Computed values

Calculations on BaPtSi3 (I4mm) (-4.5% biaxial strain in the (001) plane, other dimensions held) with r²SCAN yield a mean distance to the closest neighbouring atom of 2.578 angstrom, a shortest center-to-vertex distance in the Pt coordination polyhedron of 2.401 angstrom and a longest Pt bond length in the first coordination shell of 2.525 angstrom.
With PBEsol, we obtain for NaGaCl3Br (P1) (remark: doubtful) a mean distance to the closest neighbouring atom of 2.314 angstrom.
Calculations on CoNiFe6 (Cmmm) (+6.75% shear strain between [010] and [100]) with r²SCAN yield a mean distance to the closest neighbouring atom of 2.386 angstrom, a shortest center-to-vertex distance in the Fe coordination polyhedron of 2.386 angstrom and a longest Fe bond length in the first coordination shell of 2.544 angstrom.
With r²SCAN, we obtain for Au4Zn2Al (I4/mmm) (+2.4% biaxial strain in the (001) plane, other dimensions held) a mean distance to the closest neighbouring atom of 2.733 angstrom, a shortest center-to-vertex distance in the Zn coordination polyhedron of 2.733 angstrom and a longest Zn bond length in the first coordination shell of 2.733 angstrom.
With r2SCAN+D3(BJ), we obtain for C5H5NTe3 (P-1) (+2.4% biaxial strain in the (001) plane, other dimensions held) a mean distance to the closest neighbouring atom of 1.395 angstrom, a shortest center-to-vertex distance in the C coordination polyhedron of 1.087 angstrom and a longest C bond length in the first coordination shell of 1.487 angstrom.
Calculations on MgZn5Se2Te4 (P3m1) (on the lattice of MgCd5Se2Te4) with PBEsol yield a mean distance to the closest neighbouring atom of 2.688 angstrom and an average nearest-neighbor distance at the 4-coordinate Zn site of 2.718 angstrom.
Calculations on Cd2CrAl3O8 (R-3m) (on the lattice of Zn2CrAl3O8) with r²SCAN yield a mean distance to the closest neighbouring atom of 1.896 angstrom and an average nearest-neighbor distance at the 4-coordinate Cd site of 2.041 angstrom.
Calculations on Ba2Mg2Sb3 (C2/m) (+1% uniaxial strain along [001], other dimensions held) with HSE06 yield a mean distance to the closest neighbouring atom of 3.059 angstrom, a shortest center-to-vertex distance in the Mg coordination polyhedron of 2.830 angstrom and a longest Mg bond length in the first coordination shell of 3.036 angstrom.
With PBEsol, we obtain for TaCo2Al (Fm-3m) (+1% biaxial strain in the (001) plane, other dimensions held) a mean distance to the closest neighbouring atom of 2.572 angstrom, a shortest center-to-vertex distance in the Co coordination polyhedron of 2.572 angstrom and a longest Co bond length in the first coordination shell of 2.572 angstrom.
With HSE06, we obtain for SrZrO3 (strontium zirconium trioxide) (Pnma) (+3% biaxial strain in the (100) plane, other dimensions held) a mean distance to the closest neighbouring atom of 2.224 angstrom, a shortest center-to-vertex distance in the Sr coordination polyhedron of 2.626 angstrom and a longest Sr bond length in the first coordination shell of 2.958 angstrom.
Calculations on SrAgTeBr (P4/nmm) (on the lattice of SrAgTeCl) with HSE06 yield a mean distance to the closest neighbouring atom of 2.974 angstrom and an average nearest-neighbor distance at the 8-coordinate Br site of 3.168 angstrom.
Calculations on La5Ga4 (C2/m) (on the lattice of La5Si4) with r²SCAN yield a mean distance to the closest neighbouring atom of 2.868 angstrom and an average distance from the Ga site to the atoms in its nearest-neighbour shell of 2.541 angstrom.
Calculations on Ga6AlInAs7Sb (Cm) (-1.5% uniaxial strain along [001], other dimensions held) with r²SCAN yield a mean distance to the closest neighbouring atom of 2.464 angstrom, a shortest center-to-vertex distance in the Sb coordination polyhedron of 2.581 angstrom and a longest Sb bond length in the first coordination shell of 2.731 angstrom.
Calculations on Ag2ZnSiTe4 (I-4) (on the lattice of Na2ZnSiTe4) with PBEsol yield a mean distance to the closest neighbouring atom of 2.719 angstrom and an average nearest-neighbor distance at the 4-coordinate Ag site of 2.992 angstrom.
Calculations on Al3Y3AgCuZn (P-6) (on the lattice of Mg3Y3AgCuZn) with r²SCAN yield a mean distance to the closest neighbouring atom of 2.861 angstrom and an average nearest-neighbor distance at the 12-coordinate Al site of 3.126 angstrom.
Calculations on AuCu2Li (I-4m2) (on the lattice of AuCu2Mg) with r²SCAN yield a mean distance to the closest neighbouring atom of 2.726 angstrom and an average nearest-neighbor distance at the 12-coordinate Li site of 2.730 angstrom.